Simulation summary

According to DD-PBE0 on HSE06 geometries, a Mg(Si) center in diamond cubic elemental silicon (charge +1, spin 3/2, about Td symmetry, nucleus: Si with 3 Si at 2.33 Å and 1 Mg at 2.59 Å, 2.59 Å from the atom with the most spin, mean of 4 alike) (remark: the isotropic part lacks core polarization) has a ²⁹Si Fermi contact term of -15.5 MHz and an axial spin-dipolar term b of the ²⁹Si A-tensor (A∥ = a_iso + 2b) of -11.5 MHz.